First-principles data

Sr2MgAu3Zn4 (space group P-4m2) was studied in r2SCAN, where its CIELAB lightness L* equals 88, its a* (CIELAB colour) equals -1, its b* equals 5 and its C* equals 5.